When a neutral copper interstitial (Cu_i) in WMoSe4 [P-6m2, No. 187] (24-atom supercell at +3% (0001) epitaxial strain) is calculated with PBE+D3(BJ) (remark: doubtful), the net spin moment of the cell is 0.246 μB and the largest spin moment on one atom is 0.040 μB.
We ran r2SCAN on Na2LiCu3Cl6 [P31m, No. 157] (remark: doubtful: it includes the strain energy of another functional's geometry) and found that its energy of mixing from LiCuCl2 and NaCuCl2 in the P3m1 structure is -3.675 meV/atom.